compound & theory & remark & energy of Mn in the substitutional position above its ground-state configuration there [eV] & energy difference between the substitutional Mn–vacancy pair on Cu sites and the most stable state of Mn there [eV] \\
\hline
Mn diffusion along the fcc Cu Σ3[1$\bar{1}$0](111) STGB & RPBE & the same calculation in r2SCAN missed its lab check & 0.00 & 1.01 \\